## Nb₂TiTa₂C₅ (R3m)
r2SCAN meta-GGA results
volume per atom: 11.0 Å3/atom

## Cu2CdSiTe4 (Ama2), +2.25% shear strain between [100] and [010]
r2SCAN meta-GGA results
directionally averaged hole effective mass (harmonic mean): 0.201 mₑ
strain energy Es: 0.692 meV per atom
σ_shear: 0.349 GPa

## Sc₅P₄S (I4/mmm)
DFT (PBEsol) results
volume per atom: 17.9 Å3/atom

## Sc₄RuPd₂Zn (R3̄m)
PBEsol+DMFT results
largest lasting magnetic moment of any d shell in the paramagnetic regime: 0.054 μB
largest instantaneous d-shell magnetic moment: 1.426 μB
quasiparticle mass renormalisation: 1.021

## IrPd₂ (Pnma), fixed CoPd₂ cell
r2SCAN meta-GGA results
density of states within about 0.4 eV of the Fermi energy: 1.264 states/eV per atom

## Sr₃NbFe₂S₉ (P3̄m1)
DFT-LDA results
density of states within about 0.4 eV of the Fermi energy: 0.677 states/eV per atom
spin polarisation near the Fermi level: -38.74 %
maximum local spin moment: 2.619 μB

## Hf₃NbO₈ (P4̄m2), -2.25% biaxial strain in (001), no Poisson relaxation
rev-vdW-DF2 results
remark: doubtful: the average over energy may be far from the value at the Fermi level itself, and can even change the other way
density of states within about 0.4 eV of the Fermi energy: 0.324 states/eV per atom

## Ni₅Cu₄Sn₂Sb (P3m1)
DFT (PBEsol) results
ΔEf: -0.02 eV atom⁻¹

## Ba₆FeCoC₈ (P1̄)
HSE06 hybrid DFT results
calculated energy gap: 0.00 eV

## TiPdSi (P-62m)
HSE06 hybrid DFT results
volume per atom: 14.6 Å3/atom

## Hf2In2C (R-3m), +3% biaxial strain in the (0001) plane, other dimensions held
r2SCAN meta-GGA results
density of states within about 0.2 eV of the Fermi energy: 0.332 states/eV per atom
mean in-plane stress (negative in compression): 7.191 GPa

## Cr₅W₄ (P3̄m1)
r2SCAN meta-GGA results
density of states within about 0.2 eV of the Fermi energy: 0.578 states/eV per atom